Relaxed structures from a DFT study of Sr on Ge's site in GeSi3 (P-4m2)

They can include metastable forms and reference structures, such as a clean host or a free molecule. Learned potentials proposed many of the starting structures, and made any amorphous part.

A periodic cell (Ge11Si36Sr, net moment 2 μB), relaxed in HSE06 with forces of up to 0.14 eV/Å left:
48
Lattice="-3.8855 -7.7711 -5.4926 3.8855 -7.7711 5.4926 -7.7711 3.8855 5.4926" pbc="T T T"
Si -1.996 -5.763 -2.756
Si -1.913 -9.698 -2.657
Si -5.889 -5.779 -2.74
Si -1.997 -11.667 -1.392
Si -5.848 -7.702 -1.395
Si -1.946 -7.7 -1.427
Si -5.828 -3.839 -1.407
Si -1.992 -3.817 -1.411
Ge -0.041 -3.915 -0.052
Ge -0.061 -11.7 0.009
Ge -7.792 -7.752 0.005
Ge -0.024 -7.79 0.001
Ge -3.878 -7.706 -0.035
Ge -7.723 -3.834 0.041
Ge -3.896 -3.846 0.011
Sr -10.909 -4.581 0.056
Si -0.074 -13.578 1.431
Si -0.038 -9.738 1.39
Si -3.919 -9.636 1.37
Si -7.803 -5.815 1.404
Si -3.913 -5.791 1.39
Si -0.03 -5.835 1.387
Si -7.827 -1.869 1.403
Si -3.927 -1.88 1.354
Si -0.07 -2.81 2.073
Si -1.983 -9.669 2.734
Si -5.878 -9.589 2.685
Si -1.971 -5.78 2.738
Si -5.862 -1.91 2.726
Si 1.875 -9.649 2.763
Si -5.856 -5.785 2.752
Si 1.882 -5.826 2.756
Si -2.071 -1.881 2.799
Si -4.989 -11.603 3.417
Si -5.887 -7.724 4.108
Si -1.951 -7.725 4.068
Si 2.05 -7.721 4.135
Si -5.863 -3.846 4.085
Si -2.019 -3.846 4.102
Si -5.837 0.027 4.074
Ge 0.039 -7.743 5.407
Ge -3.91 -7.738 5.459
Ge -3.944 -3.883 5.524
Ge -0.064 -3.836 5.499
Si -0.025 -5.817 6.845
Si -3.977 -5.827 6.895
Si -3.964 -1.925 6.891
Si -1.976 -5.87 8.143

A periodic cell (Ge11Si36Sr), relaxed in HSE06 with forces of up to 0.12 eV/Å left:
48
Lattice="-3.8855 -7.7711 -5.4926 3.8855 -7.7711 5.4926 -7.7711 3.8855 5.4926" pbc="T T T"
Si -5.846 -5.763 -2.749
Si -2.011 -5.706 -2.721
Si -1.897 -9.679 -2.643
Si -1.966 -11.679 -1.381
Si -5.848 -7.692 -1.401
Si -1.944 -7.663 -1.42
Si -5.851 -3.825 -1.417
Si -1.996 -3.789 -1.393
Ge -0.027 -7.792 0.002
Ge -3.883 -7.724 -0.039
Sr -10.931 -4.592 0.032
Ge -3.914 -3.857 0.013
Ge -0.049 -3.916 -0.01
Ge -7.74 -3.813 0.048
Ge -0.052 -11.735 0.055
Si -3.936 -1.894 1.348
Si -0.036 -13.692 1.427
Si -0.047 -9.751 1.363
Si -3.912 -9.655 1.368
Si -7.802 -5.813 1.391
Si -3.929 -5.806 1.387
Si -0.044 -5.848 1.399
Si -7.85 -1.858 1.421
Si -0.05 -2.727 2.062
Si -1.977 -9.653 2.732
Si -5.878 -9.569 2.671
Si 1.856 -9.639 2.731
Si -1.991 -5.787 2.736
Si -5.87 -1.896 2.728
Si -5.867 -5.784 2.756
Si 1.879 -5.826 2.75
Si -2.077 -1.887 2.81
Si -5.046 -11.59 3.444
Si -5.895 -7.72 4.119
Si -1.942 -7.727 4.072
Si 2.074 -7.744 4.077
Si -2.015 -3.86 4.112
Si -5.865 -3.835 4.081
Si -5.849 0.037 4.093
Ge 0.066 -7.759 5.393
Ge -3.901 -7.737 5.46
Ge -3.947 -3.879 5.521
Ge -0.047 -3.866 5.501
Ge -3.908 0.021 5.489
Si 0.021 -5.855 6.837
Si -3.97 -5.827 6.888
Si -3.966 -1.92 6.881
Si -1.95 -5.868 8.128

A periodic cell (Ge11Si36Sr, charge +2), relaxed in HSE06:
48
Lattice="-3.8855 -7.7711 -5.4926 3.8855 -7.7711 5.4926 -7.7711 3.8855 5.4926" pbc="T T T"
Sr -3.869 -7.714 -4.504
Si -5.904 -5.767 -2.707
Si -1.968 -11.734 -1.398
Si -5.787 -7.768 -1.421
Si -1.961 -7.769 -1.435
Si -5.91 -3.838 -1.358
Si -1.985 -3.825 -1.395
Ge -3.868 -7.771 -0.012
Ge -7.922 -3.874 -0.027
Ge -3.922 -3.891 -0.004
Si -7.779 -5.846 1.325
Si -7.777 -1.914 1.331
Si -3.891 -1.933 1.332
Si -3.877 -9.709 1.371
Si 0.001 -9.734 1.361
Si -3.884 -5.83 1.374
Si 0.005 -5.822 1.368
Si -0.012 -2.729 1.836
Si 0.006 -12.729 1.908
Si -5.836 -9.722 2.666
Si -1.939 -9.727 2.714
Si -5.842 -5.832 2.684
Si -1.936 -5.826 2.711
Si -5.835 -1.949 2.677
Si -9.651 -5.896 2.773
Si -2.021 -1.987 2.771
Si -9.63 -1.876 2.782
Si -5.954 -11.658 3.972
Si -5.765 -7.784 3.99
Si -1.89 -7.779 4.028
Si 2.068 -7.791 3.985
Si -5.823 -3.89 4.02
Si -5.788 0.002 3.981
Si -1.969 -3.936 4.113
Ge -7.728 -7.776 5.336
Ge -7.746 -0.011 5.337
Ge -3.85 -7.772 5.41
Ge 0.103 -7.771 5.408
Ge -7.747 -3.884 5.436
Ge -3.891 -0.013 5.421
Ge -3.928 -3.902 5.478
Ge -0.011 -3.879 5.487
Si -3.885 -5.868 6.823
Si 0.003 -5.841 6.828
Si -3.889 -1.938 6.826
Si -5.809 -5.836 8.168
Si -1.948 -5.823 8.161
Si -5.814 -1.962 8.182

A periodic cell (Ge11Si36Sr, charge +1, net moment 3 μB), relaxed in HSE06:
48
Lattice="-3.8855 -7.7711 -5.4926 3.8855 -7.7711 5.4926 -7.7711 3.8855 5.4926" pbc="T T T"
Sr -3.889 -7.722 -4.547
Si -5.914 -5.783 -2.695
Si -1.953 -11.719 -1.423
Si -5.811 -7.767 -1.411
Si -1.94 -7.766 -1.421
Si -5.905 -3.838 -1.378
Si -1.978 -3.827 -1.4
Ge -3.869 -7.77 -0.018
Ge -7.905 -3.869 -0.038
Ge -3.923 -3.89 -0.009
Si 0 -9.743 1.315
Si -7.768 -5.831 1.332
Si 0.001 -5.835 1.311
Si -7.772 -1.922 1.335
Si -3.888 -1.927 1.334
Si -3.875 -9.717 1.355
Si -3.882 -5.83 1.371
Si 0.009 -2.75 1.937
Si 0.018 -12.722 1.985
Si -5.826 -9.714 2.664
Si -1.93 -9.725 2.692
Si -5.833 -5.829 2.694
Si -1.923 -5.826 2.69
Si -5.829 -1.938 2.684
Si -9.62 -5.864 2.793
Si -2.03 -1.978 2.791
Si -9.611 -1.892 2.799
Si 2.034 -7.782 3.948
Si -5.941 -11.659 3.957
Si -5.786 -7.787 4.004
Si -1.893 -7.776 4.017
Si -5.822 -3.885 4.022
Si -5.809 0.014 4
Si -1.977 -3.932 4.099
Ge -7.741 -7.804 5.371
Ge -3.851 -7.775 5.411
Ge 0.093 -7.773 5.401
Ge -7.746 -3.898 5.436
Ge -7.758 0.001 5.384
Ge -3.905 -0.005 5.44
Ge -3.925 -3.914 5.481
Ge -0.004 -3.881 5.46
Si -3.892 -5.87 6.834
Si 0.009 -5.837 6.814
Si -3.886 -1.942 6.827
Si -5.834 -5.847 8.157
Si -1.937 -5.831 8.154
Si -5.832 -1.947 8.153

A periodic cell (Ge11Si36Sr, charge +2), relaxed in DD-RSH-CAM:
48
Lattice="-3.8855 -7.7711 -5.4926 3.8855 -7.7711 5.4926 -7.7711 3.8855 5.4926" pbc="T T T"
Sr -3.873 -7.658 -4.291
Si -5.903 -5.742 -2.68
Si -1.925 -11.721 -1.378
Si -5.799 -7.762 -1.434
Si -1.944 -7.762 -1.418
Si -2.027 -3.832 -1.38
Si -6.017 -3.837 -1.344
Ge -3.878 -7.773 -0.009
Ge -8.071 -3.868 -0.004
Ge -3.988 -3.891 0.006
Si -7.821 -5.851 1.326
Si -7.814 -1.905 1.33
Si -3.872 -1.937 1.345
Si 0.018 -9.799 1.37
Si -3.87 -9.723 1.377
Si -3.886 -5.832 1.386
Si 0.015 -5.791 1.368
Si 0.003 -2.734 1.857
Si 0.018 -12.62 2.023
Si -5.869 -9.717 2.622
Si -5.847 -1.961 2.648
Si -1.926 -9.748 2.714
Si -5.859 -5.827 2.663
Si -1.92 -5.817 2.708
Si -9.647 -5.9 2.813
Si -2.01 -1.996 2.783
Si -9.62 -1.86 2.824
Si -6.13 -11.669 3.906
Si 2.277 -7.782 3.907
Si -5.836 -0.007 3.948
Si -5.755 -7.789 3.95
Si -1.793 -7.785 3.994
Si -5.837 -3.893 4.002
Si -1.958 -3.931 4.113
Ge -3.797 -7.8 5.347
Ge -7.768 0.024 5.341
Ge -7.677 -7.865 5.352
Ge 0.242 -7.777 5.414
Ge -3.925 0.006 5.378
Ge -7.733 -3.893 5.476
Ge -3.937 -3.912 5.458
Ge 0.008 -3.887 5.482
Si -3.895 -5.901 6.77
Si 0.033 -5.835 6.837
Si -3.903 -1.922 6.774
Si -1.977 -5.848 8.115
Si -5.781 -5.869 8.157
Si -5.786 -1.923 8.166

A periodic cell (Ge11Si36Sr, charge +1, net moment 1 μB), relaxed in DD-RSH-CAM with forces of up to 0.12 eV/Å left:
48
Lattice="-3.8855 -7.7711 -5.4926 3.8855 -7.7711 5.4926 -7.7711 3.8855 5.4926" pbc="T T T"
Si -5.877 -5.805 -2.753
Si -2.008 -5.768 -2.762
Si -1.918 -9.691 -2.661
Si -1.989 -11.676 -1.396
Si -5.844 -7.713 -1.386
Si -1.955 -7.695 -1.421
Si -5.81 -3.854 -1.429
Si -1.999 -3.821 -1.407
Ge -0.056 -11.694 0.015
Ge -0.023 -7.784 0.002
Ge -3.88 -7.733 -0.023
Sr -10.847 -4.561 -0.029
Ge -3.9 -3.878 0.017
Ge -0.056 -3.914 -0.018
Ge -7.707 -3.824 0.02
Si -0.078 -13.611 1.414
Si -3.917 -9.667 1.396
Si -0.018 -9.728 1.408
Si -0.035 -5.852 1.423
Si -7.814 -5.816 1.386
Si -3.931 -5.815 1.404
Si -7.835 -1.864 1.403
Si -3.944 -1.91 1.355
Si -0.096 -2.615 1.986
Si -1.967 -9.676 2.737
Si -5.895 -9.562 2.692
Si -1.989 -5.799 2.745
Si -5.877 -1.889 2.727
Si 1.901 -9.64 2.777
Si -5.877 -5.767 2.751
Si 1.888 -5.841 2.771
Si -2.111 -1.901 2.831
Si -4.998 -11.569 3.4
Si -5.889 -7.698 4.107
Si -1.951 -7.741 4.073
Si -2.022 -3.877 4.117
Si -5.867 -3.825 4.075
Si -5.85 0.047 4.09
Si 2.078 -7.719 4.161
Ge 0.049 -7.774 5.407
Ge -3.909 -7.73 5.463
Ge -3.954 -3.878 5.523
Ge -0.054 -3.863 5.503
Ge -3.911 0.01 5.494
Si -0.002 -5.854 6.834
Si -3.962 -5.819 6.901
Si -3.97 -1.927 6.895
Si -1.951 -5.854 8.132

A periodic cell (Ge11Si36Sr), relaxed in DD-RSH-CAM:
48
Lattice="-3.8855 -7.7711 -5.4926 3.8855 -7.7711 5.4926 -7.7711 3.8855 5.4926" pbc="T T T"
Si -5.846 -5.78 -2.757
Si -2.021 -5.714 -2.728
Si -1.914 -9.666 -2.649
Si -1.978 -11.673 -1.389
Si -5.85 -7.696 -1.393
Si -1.956 -7.662 -1.416
Si -5.848 -3.838 -1.421
Si -1.999 -3.793 -1.392
Sr -10.853 -4.574 -0.086
Ge -0.029 -7.787 0
Ge -3.887 -7.746 -0.023
Ge -3.916 -3.88 0.017
Ge -0.057 -3.905 0.002
Ge -7.732 -3.813 0.05
Ge -0.059 -11.742 0.053
Si -0.041 -13.726 1.413
Si -3.931 -9.684 1.407
Si -0.04 -9.749 1.375
Si -0.049 -5.851 1.416
Si -7.814 -5.808 1.401
Si -3.938 -5.824 1.401
Si -7.854 -1.858 1.429
Si -3.947 -1.913 1.355
Si -0.079 -2.594 2
Si -1.974 -9.666 2.736
Si -5.904 -9.57 2.704
Si 1.87 -9.635 2.742
Si -1.999 -5.796 2.745
Si -5.88 -1.878 2.733
Si -5.877 -5.774 2.764
Si 1.871 -5.827 2.759
Si -2.106 -1.895 2.832
Si -4.934 -11.567 3.376
Si -5.898 -7.707 4.123
Si -1.94 -7.74 4.069
Si 2.087 -7.738 4.094
Si -2.017 -3.874 4.121
Si -5.866 -3.82 4.078
Si -5.853 0.059 4.095
Ge 0.073 -7.787 5.388
Ge -3.898 -7.738 5.464
Ge -3.951 -3.875 5.527
Ge -0.048 -3.881 5.507
Ge -3.912 0.024 5.497
Si 0.028 -5.883 6.825
Si -3.96 -5.826 6.899
Si -3.975 -1.916 6.895
Si -1.927 -5.85 8.116

A periodic cell (Ge11Si36Sr, charge -1, net moment 1 μB), relaxed in DD-RSH-CAM:
48
Lattice="-3.8855 -7.7711 -5.4926 3.8855 -7.7711 5.4926 -7.7711 3.8855 5.4926" pbc="T T T"
Si -5.855 -5.757 -2.753
Si -2.021 -5.704 -2.732
Si -1.916 -9.672 -2.641
Si -1.976 -11.661 -1.381
Si -5.851 -7.679 -1.407
Si -1.949 -7.658 -1.43
Si -5.878 -3.826 -1.41
Si -1.996 -3.784 -1.403
Ge -0.032 -7.795 0
Ge -7.791 -7.742 0.007
Ge -3.883 -7.723 -0.032
Sr -10.9 -4.606 -0.027
Ge -3.922 -3.853 0.008
Ge -0.047 -3.912 -0.033
Ge -0.061 -11.759 0.063
Ge -7.752 -3.822 0.081
Si -0.042 -13.732 1.412
Si -0.058 -9.759 1.367
Si -3.938 -9.657 1.392
Si -7.808 -5.81 1.425
Si -3.927 -5.803 1.393
Si -0.043 -5.839 1.39
Si -7.847 -1.86 1.438
Si -3.934 -1.887 1.355
Si -0.063 -2.765 2.075
Si -1.991 -9.658 2.734
Si -5.894 -9.598 2.713
Si 1.852 -9.634 2.733
Si -1.985 -5.778 2.737
Si -5.866 -1.893 2.733
Si -5.862 -5.79 2.769
Si 1.87 -5.81 2.752
Si -2.075 -1.868 2.801
Si -4.902 -11.596 3.382
Si -5.899 -7.729 4.125
Si -1.939 -7.724 4.059
Si 2.079 -7.735 4.074
Si -5.862 -3.837 4.081
Si -2.01 -3.841 4.098
Si -5.84 0.046 4.076
Ge 0.071 -7.763 5.383
Ge -3.898 -7.744 5.46
Ge -3.939 -3.878 5.527
Ge -0.055 -3.854 5.506
Si 0.008 -5.854 6.833
Si -3.97 -5.832 6.898
Si -3.967 -1.914 6.899
Si -1.946 -5.862 8.127

A periodic cell (Ge11Si36Sr, charge -2), relaxed in DD-RSH-CAM:
48
Lattice="-3.8855 -7.7711 -5.4926 3.8855 -7.7711 5.4926 -7.7711 3.8855 5.4926" pbc="T T T"
Si -5.737 -5.71 -2.735
Si -1.894 -11.619 -1.437
Si -5.792 -7.653 -1.407
Si -1.883 -7.711 -1.428
Si -1.95 -3.862 -1.434
Si -5.845 -3.802 -1.385
Sr -0.749 -0.768 -0.053
Ge 0.006 -11.824 0.007
Ge -3.826 -11.623 -0.013
Ge -7.743 -7.729 -0.01
Ge -3.823 -7.737 -0.011
Ge -3.872 -3.852 0.009
Ge -7.819 -3.825 -0.032
Si 0.022 -9.819 1.327
Si 0.065 -5.815 1.34
Si 0.03 -13.781 1.379
Si -3.831 -9.681 1.397
Si -7.748 -5.767 1.374
Si -3.83 -5.806 1.41
Si -7.779 -1.905 1.396
Si -3.874 -1.912 1.416
Si 0.012 -2.934 2.099
Si -5.766 -9.694 2.736
Si -1.874 -9.672 2.739
Si -5.803 -5.797 2.735
Si -1.852 -5.774 2.73
Si -9.722 -1.899 2.727
Si -5.824 -1.895 2.737
Si -9.65 -5.774 2.761
Si -1.973 -1.866 2.821
Si 0.938 -7.728 3.3
Si -5.764 0.091 4.005
Si -5.942 -11.579 4.115
Si -5.835 -7.755 4.075
Si -1.911 -7.719 4.06
Si -5.787 -3.85 4.062
Si -1.899 -3.845 4.086
Ge -7.735 -0.008 5.372
Ge -3.881 -7.741 5.464
Ge -0.018 -7.724 5.533
Ge -7.713 -3.932 5.487
Ge -3.855 -3.879 5.504
Si -3.843 -5.822 6.899
Si 0.077 -5.768 6.914
Si -3.827 -1.912 6.875
Si -5.835 -5.876 8.156
Si -1.866 -5.703 8.215
Si -5.781 -1.834 8.165

A periodic cell (Ge11Si36Sr, net moment 2 μB), relaxed in DD-RSH-CAM:
48
Lattice="-3.8855 -7.7711 -5.4926 3.8855 -7.7711 5.4926 -7.7711 3.8855 5.4926" pbc="T T T"
Si -2.006 -5.762 -2.763
Si -1.915 -9.695 -2.657
Si -5.886 -5.779 -2.745
Si -1.998 -11.667 -1.395
Si -5.847 -7.699 -1.401
Si -1.946 -7.695 -1.435
Si -5.831 -3.839 -1.413
Si -1.995 -3.817 -1.418
Ge -0.043 -3.912 -0.055
Ge -0.062 -11.709 0.013
Ge -7.791 -7.752 0.006
Ge -0.024 -7.79 0.002
Ge -3.876 -7.705 -0.035
Ge -7.725 -3.832 0.046
Ge -3.899 -3.846 0.011
Sr -10.9 -4.591 0.056
Si -0.079 -13.604 1.419
Si -0.037 -9.74 1.395
Si -3.922 -9.634 1.376
Si -7.803 -5.814 1.41
Si -3.913 -5.791 1.396
Si -0.028 -5.833 1.393
Si -7.831 -1.866 1.411
Si -3.928 -1.878 1.358
Si -0.07 -2.811 2.078
Si -1.984 -9.669 2.734
Si -5.882 -9.591 2.69
Si -1.969 -5.779 2.738
Si -5.863 -1.908 2.724
Si 1.875 -9.645 2.767
Si -5.856 -5.785 2.754
Si 1.882 -5.828 2.762
Si -2.071 -1.875 2.796
Si -4.985 -11.604 3.413
Si -5.889 -7.724 4.105
Si -1.948 -7.725 4.062
Si 2.071 -7.72 4.141
Si -5.863 -3.844 4.078
Si -2.019 -3.843 4.095
Si -5.837 0.029 4.07
Ge 0.048 -7.743 5.403
Ge -3.909 -7.738 5.457
Ge -3.944 -3.882 5.524
Ge -0.066 -3.835 5.501
Si -0.026 -5.817 6.85
Si -3.98 -5.827 6.9
Si -3.966 -1.925 6.898
Si -1.979 -5.869 8.143

A periodic cell (Ge11Si36Sr), relaxed in DD-RSH-CAM with forces of up to 0.12 eV/Å left:
48
Lattice="-3.8855 -7.7711 -5.4926 3.8855 -7.7711 5.4926 -7.7711 3.8855 5.4926" pbc="T T T"
Si -5.85 -5.763 -2.753
Si -2.019 -5.704 -2.723
Si -1.896 -9.668 -2.648
Si -1.974 -11.674 -1.389
Si -5.85 -7.688 -1.402
Si -1.944 -7.658 -1.421
Si -5.863 -3.82 -1.426
Si -2.005 -3.785 -1.396
Ge -0.023 -7.797 0.002
Ge -3.883 -7.733 -0.037
Sr -10.894 -4.613 0.019
Ge -3.924 -3.864 0.011
Ge -0.057 -3.919 -0.004
Ge -7.745 -3.809 0.049
Ge -0.056 -11.743 0.052
Si -3.939 -1.9 1.345
Si -0.044 -13.715 1.421
Si -0.043 -9.757 1.369
Si -3.919 -9.664 1.384
Si -0.048 -5.854 1.409
Si -7.802 -5.811 1.391
Si -3.932 -5.812 1.389
Si -7.856 -1.857 1.429
Si -0.052 -2.717 2.069
Si -5.889 -9.565 2.682
Si -1.975 -9.647 2.732
Si 1.862 -9.629 2.737
Si -1.995 -5.787 2.737
Si -5.872 -1.89 2.726
Si -5.869 -5.777 2.757
Si 1.879 -5.826 2.756
Si -2.08 -1.877 2.805
Si -5.02 -11.585 3.418
Si -5.897 -7.712 4.117
Si -1.936 -7.725 4.069
Si 2.104 -7.737 4.088
Si -2.012 -3.855 4.104
Si -5.861 -3.828 4.076
Si -5.856 0.04 4.092
Ge 0.079 -7.764 5.391
Ge -3.896 -7.738 5.46
Ge -3.943 -3.879 5.521
Ge -0.049 -3.873 5.506
Ge -3.912 0.019 5.489
Si 0.019 -5.865 6.841
Si -3.969 -5.83 6.892
Si -3.97 -1.92 6.885
Si -1.95 -5.864 8.13

A periodic cell (Ge11Si36Sr, charge +2, net moment 2 μB), relaxed in DD-RSH-CAM:
48
Lattice="-3.8855 -7.7711 -5.4926 3.8855 -7.7711 5.4926 -7.7711 3.8855 5.4926" pbc="T T T"
Sr -3.872 -7.713 -4.492
Si -5.905 -5.77 -2.709
Si -1.969 -11.733 -1.404
Si -5.785 -7.768 -1.427
Si -1.958 -7.77 -1.441
Si -5.913 -3.84 -1.362
Si -1.987 -3.825 -1.402
Ge -3.866 -7.772 -0.012
Ge -7.931 -3.876 -0.029
Ge -3.924 -3.892 -0.004
Si -7.779 -5.847 1.329
Si -7.777 -1.915 1.334
Si -3.892 -1.931 1.335
Si -3.877 -9.708 1.38
Si 0.002 -9.739 1.363
Si -3.882 -5.831 1.38
Si 0.006 -5.817 1.369
Si -0.014 -2.73 1.841
Si 0.005 -12.727 1.915
Si -5.839 -9.726 2.669
Si -1.936 -9.729 2.715
Si -5.842 -5.833 2.683
Si -1.933 -5.824 2.71
Si -5.835 -1.949 2.675
Si -9.651 -5.894 2.771
Si -2.022 -1.985 2.769
Si -9.63 -1.878 2.78
Si -5.973 -11.657 3.977
Si -5.762 -7.785 3.983
Si -1.885 -7.778 4.021
Si 2.083 -7.791 3.986
Si -5.824 -3.89 4.014
Si -5.787 0.003 3.971
Si -1.971 -3.933 4.107
Ge -7.726 -7.784 5.332
Ge -7.744 -0.005 5.332
Ge -3.846 -7.772 5.408
Ge 0.112 -7.77 5.406
Ge -7.745 -3.885 5.438
Ge -3.89 -0.014 5.42
Ge -3.93 -3.901 5.479
Ge -0.013 -3.878 5.487
Si -3.885 -5.868 6.829
Si 0 -5.841 6.833
Si -3.891 -1.938 6.833
Si -5.809 -5.834 8.169
Si -1.95 -5.818 8.164
Si -5.815 -1.964 8.185

A periodic cell (Ge11Si36Sr, charge +2), relaxed in DD-RSH-CAM with forces of up to 0.14 eV/Å left:
48
Lattice="-3.8855 -7.7711 -5.4926 3.8855 -7.7711 5.4926 -7.7711 3.8855 5.4926" pbc="T T T"
Sr -3.862 -7.696 -4.299
Si -5.91 -5.761 -2.685
Si -1.925 -11.716 -1.377
Si -5.808 -7.771 -1.434
Si -1.949 -7.76 -1.418
Si -5.989 -3.841 -1.369
Si -2.019 -3.834 -1.374
Ge -3.884 -7.77 -0.012
Ge -8.05 -3.869 -0.007
Ge -3.978 -3.892 0.005
Si -7.817 -5.847 1.334
Si -7.816 -1.907 1.334
Si -3.876 -1.936 1.343
Si 0.016 -9.763 1.361
Si -3.875 -9.722 1.37
Si -3.889 -5.832 1.384
Si 0.012 -5.793 1.367
Si 0 -2.748 1.872
Si 0.003 -12.67 1.993
Si -5.87 -9.7 2.625
Si -5.846 -1.957 2.65
Si -1.93 -9.74 2.701
Si -5.855 -5.821 2.671
Si -1.924 -5.819 2.707
Si -9.649 -5.896 2.818
Si -2.016 -2.003 2.786
Si -9.631 -1.861 2.826
Si -6.062 -11.67 3.884
Si 2.261 -7.778 3.91
Si -5.761 -7.781 3.967
Si -1.802 -7.786 3.996
Si -5.834 -3.885 4.007
Si -5.83 -0.009 3.96
Si -1.961 -3.934 4.115
Ge -7.761 0.025 5.349
Ge -7.685 -7.832 5.366
Ge -3.797 -7.797 5.356
Ge 0.234 -7.779 5.407
Ge -3.922 0.007 5.391
Ge -7.737 -3.879 5.468
Ge -3.936 -3.912 5.464
Ge 0.005 -3.884 5.48
Si -3.9 -5.896 6.778
Si 0.032 -5.835 6.827
Si -3.905 -1.924 6.779
Si -1.973 -5.862 8.111
Si -5.791 -5.868 8.159
Si -5.792 -1.919 8.166

A periodic cell (Ge11Si36Sr, charge +1, net moment 3 μB), relaxed in DD-RSH-CAM:
48
Lattice="-3.8855 -7.7711 -5.4926 3.8855 -7.7711 5.4926 -7.7711 3.8855 5.4926" pbc="T T T"
Sr -3.889 -7.722 -4.532
Si -5.915 -5.786 -2.698
Si -1.957 -11.719 -1.429
Si -5.809 -7.767 -1.418
Si -1.939 -7.765 -1.428
Si -5.908 -3.841 -1.382
Si -1.982 -3.826 -1.407
Ge -3.868 -7.77 -0.017
Ge -7.913 -3.871 -0.04
Ge -3.925 -3.892 -0.008
Si 0.002 -9.749 1.317
Si -7.767 -5.831 1.336
Si 0.003 -5.829 1.314
Si -7.771 -1.922 1.336
Si -3.89 -1.926 1.336
Si -3.875 -9.717 1.363
Si -3.881 -5.831 1.378
Si 0.008 -2.752 1.942
Si 0.017 -12.719 1.991
Si -5.829 -9.719 2.668
Si -1.927 -9.728 2.692
Si -5.833 -5.829 2.694
Si -1.92 -5.825 2.69
Si -5.83 -1.938 2.682
Si -9.62 -5.862 2.79
Si -2.031 -1.975 2.787
Si -9.611 -1.893 2.796
Si -5.96 -11.658 3.964
Si -5.784 -7.788 3.997
Si -1.889 -7.777 4.01
Si 2.051 -7.782 3.953
Si -5.822 -3.884 4.016
Si -5.808 0.016 3.992
Si -1.977 -3.93 4.093
Ge -7.741 -7.814 5.366
Ge -3.849 -7.774 5.409
Ge 0.101 -7.773 5.397
Ge -7.744 -3.899 5.437
Ge -7.758 0.01 5.379
Ge -3.905 -0.006 5.439
Ge -3.926 -3.913 5.482
Ge -0.006 -3.879 5.462
Si -3.892 -5.87 6.84
Si 0.005 -5.838 6.819
Si -3.888 -1.942 6.834
Si -5.833 -5.843 8.159
Si -1.938 -5.825 8.158
Si -5.833 -1.95 8.156

A periodic cell (Ge11Si36Sr, charge +1, net moment 1 μB), relaxed in DD-RSH-CAM:
48
Lattice="-3.8855 -7.7711 -5.4926 3.8855 -7.7711 5.4926 -7.7711 3.8855 5.4926" pbc="T T T"
Sr -3.844 -7.725 -4.408
Si -5.894 -5.763 -2.709
Si -1.97 -11.727 -1.421
Si -5.802 -7.767 -1.438
Si -1.955 -7.764 -1.446
Si -5.918 -3.841 -1.372
Si -1.991 -3.83 -1.406
Ge -3.874 -7.773 -0.02
Ge -7.932 -3.87 -0.035
Ge -3.928 -3.886 -0.008
Si -7.79 -5.835 1.333
Si -7.793 -1.919 1.335
Si -3.885 -1.926 1.335
Si 0.007 -9.778 1.352
Si -3.878 -9.718 1.368
Si -3.888 -5.827 1.376
Si 0.008 -5.787 1.361
Si 0.007 -12.701 1.929
Si -0.006 -2.76 1.863
Si -5.84 -9.729 2.659
Si -1.935 -9.732 2.702
Si -5.845 -5.824 2.685
Si -1.934 -5.816 2.706
Si -5.838 -1.948 2.668
Si -9.652 -5.892 2.786
Si -2.013 -1.99 2.775
Si -9.635 -1.869 2.794
Si -5.989 -11.663 3.973
Si -5.775 -7.788 3.978
Si -1.874 -7.778 4.013
Si 2.161 -7.789 4.013
Si -5.834 -3.882 4.02
Si -5.796 0.005 3.97
Si -1.973 -3.926 4.111
Ge -7.731 -7.825 5.325
Ge -7.75 0.033 5.329
Ge -3.844 -7.778 5.397
Ge 0.13 -7.773 5.383
Ge -3.9 -0.007 5.424
Ge -7.75 -3.884 5.468
Ge -3.934 -3.906 5.482
Ge -0.008 -3.883 5.475
Si -3.896 -5.876 6.826
Si 0.016 -5.845 6.82
Si -3.901 -1.937 6.832
Si -1.943 -5.825 8.147
Si -5.819 -5.831 8.175
Si -5.825 -1.97 8.188

A periodic cell (Ge11Si36Sr, charge +1, net moment 1 μB), relaxed in HSE06:
48
Lattice="-3.8855 -7.7711 -5.4926 3.8855 -7.7711 5.4926 -7.7711 3.8855 5.4926" pbc="T T T"
Sr -3.84 -7.722 -4.432
Si -5.902 -5.759 -2.711
Si -1.957 -11.721 -1.411
Si -5.804 -7.767 -1.437
Si -1.953 -7.764 -1.436
Si -5.916 -3.841 -1.365
Si -1.982 -3.829 -1.399
Ge -3.877 -7.768 -0.024
Ge -7.925 -3.869 -0.03
Ge -3.924 -3.888 -0.01
Si -7.788 -5.841 1.326
Si -7.787 -1.915 1.333
Si -3.888 -1.93 1.331
Si 0.004 -9.771 1.354
Si -3.877 -9.715 1.356
Si -3.884 -5.827 1.37
Si 0.007 -5.796 1.354
Si 0.008 -12.697 1.934
Si -0.002 -2.764 1.867
Si -5.838 -9.727 2.654
Si -1.939 -9.732 2.704
Si -5.843 -5.825 2.681
Si -1.932 -5.82 2.707
Si -5.835 -1.952 2.674
Si -9.646 -5.892 2.787
Si -2.018 -1.998 2.776
Si -9.631 -1.866 2.795
Si -5.975 -11.661 3.973
Si -5.779 -7.787 3.981
Si -1.882 -7.78 4.022
Si 2.138 -7.781 4.006
Si -5.83 -3.889 4.028
Si -5.804 0.007 3.973
Si -1.977 -3.93 4.117
Ge -7.728 -7.814 5.337
Ge -7.75 0.017 5.338
Ge -3.853 -7.776 5.399
Ge 0.121 -7.776 5.389
Ge -3.904 -0.008 5.416
Ge -7.75 -3.889 5.461
Ge -3.93 -3.91 5.484
Ge -0.005 -3.884 5.471
Si -3.9 -5.876 6.825
Si 0.008 -5.844 6.814
Si -3.898 -1.936 6.821
Si -1.947 -5.824 8.146
Si -5.821 -5.832 8.179
Si -5.82 -1.958 8.183
